Computed values

Crystal  Space group  Theory  Result
CaAg4Au8  I4/mmm, No. 139  r²SCAN  volume per atom 19 Å³ per atom
Ta2Te  C2/m  r²SCAN  imaginary part of the interband dielectric function at 0.5 eV 69; imaginary part of the interband dielectric function at 0.75 eV 47; imaginary part of the interband dielectric function at 1 eV 36; imaginary part of the interband dielectric function at 1.25 eV 31; imaginary part of the interband dielectric function at 1.5 eV 26; imaginary part of the interband dielectric function at 2 eV 20